DFT results

Formula; Symmetry; Functional; Result
MnCoRhGa; F-43m, #216; r2SCAN; "elastic constant (C11) 230 GPa; elastic constant (C12) 139 GPa; elastic constant (C44) 123 GPa"
K₃SbCl₇; Cm, #8; HSE06; "sizes of the largest moments within atomic spheres (Sb) 0.18 μB; sizes of the largest moments within atomic spheres (Cl) 0.11 μB"
LaNi₂Cu₃; P6/mmm, #191; r2SCAN; "mean Bader basin volume (La) 20.1 Å³; mean Bader basin volume (Ni) 13.3 Å³; mean Bader basin volume (Cu) 13.8 Å³"
Ce₂Te₄O₁₁; C2/c, #15; r2SCAN+U shifted to the HSE06 gap; "refractive index at long wavelengths 2.01; electronic permittivity 4.04; refractive index at 589 nm 2.06; birefringence at long wavelengths 0.197; birefringence at 589 nm 0.214; Abbe number 30"
GaCl₂; Pnna, #52; r2SCAN+rVV10; "gap slope with pressure -326 meV/GPa; calculated gap slope with log volume 5.36 eV; calculated least direct gap slope with log volume 5.46 eV; hydrostatic bulk modulus 16.4 GPa"
BaC₂; C2/c, #15; r2SCAN; bulk modulus 41 GPa
Zn2(O2)F4; Cm; r2SCAN+rVV10; "energy above hull 71 meV/atom; cohesive energy 3.49 eV/atom; density 3.93 g/cm³"
Tl₄CdPu₃O₁₂; Im-3m, #229; r2SCAN+U; magnetisation 0.22 T